Calculated properties

bare Ge(100), with buckled dimers (p(2×2)), Cl atom (bonded to Al, and to Ge of the surface) of intact adsorbed AlCl3, coverage 0.78 per nm²
functional: r²SCAN+rVV10
length of the Cl–Al bond: 2.29 Å
Cl–Ge(surf) bond length: 2.48 Å
vertical position with respect to the top non-H surface atom prior to adsorption: 1.5 Å

bare, unpassivated (0001) surface of the α polymorph of Al$_2$O$_3$, Cl atom (bonded to Al of the surface) of reacted SiMe2Cl2 (split into C2H6ClSi (on O) and Cl (on Al)), coverage 0.73 × 10¹⁴ cm⁻²
functional: r²SCAN+rVV10
remark: other products may be lower
Cl–Al(surf) bond length: 2.15 Å
vertical position with respect to the top non-H surface atom prior to adsorption: 2.6 Å